- reaction MoCp(CO)2(NO)* → MoCp(CO)2* + NO* on Mo(110) precovered with 11.4 O per nm², 1.75 nm² surface supercell: harmonic transition-state theory on r2SCAN+rVV10//rev-vdW-DF2 (remark: the same calculation in rev-vdW-DF2 missed its lab check on clean surfaces' barriers; the layer has a lower arrangement that the search missed; the layer rearranges into a higher form than its reference, and a lower one may exist; may be too fast, as any rise to the separated fragments isn't counted) log10 of the reaction probability per collision from the gas (300 °C, if the layer doesn't block it) 0.0
- CH₃CH₂I* → CH₃CHI* + H* on Rh(111) with 2.5 nm⁻² of preadsorbed N,N'-dimethylacetamidinate, 1.57 nm² cell, Me-amd: N,N'-dimethylacetamidinate: harmonic transition-state theory on optB88-vdW//rev-vdW-DF2 (remark: the same calculation in rev-vdW-DF2 missed its lab check on clean surfaces' barriers; the barrier may be too high, as the path starts above the reactants' lowest state; any barrier to entering the layer is left out) log10 of the reaction probability per collision from the gas (300 °C, if the layer doesn't block it) -5.1